underdense amorphous InGaZnO4 of density 4.75 g/cm³, O atom (of those within 4 Å) whose 1s level changes most at an O vacancy (charge 0) by r2SCAN ΔSCF (remark: not checked against measurements; a learned potential made the glass; some sites aren't minima in HSE06; some sites include a lasting rearrangement of the glass) → mean O 1s core-level binding-energy shift over 30 sites (relative to the O mean in the defect-free film) -0.19 eV, lowest O 1s core-level shift among 30 sites, relative to the mean O 1s binding energy of the defect-free film -1.01 eV, maximum ΔEB(O 1s) over 30 sites, referenced to the mean for O in the defect-free film 0.66 eV, O 1s binding energy shift scatter (1σ, 30 sites) 0.47 eV, O 1s XPS binding energy shift from the oxygen average of the defect-free film, mean of the 5 sites coordinated to 2 In and 1 Ga -0.30 eV, O 1s XPS binding energy shift from the oxygen average of the defect-free film, mean of the 5 sites coordinated to 2 In and 1 Zn -0.50 eV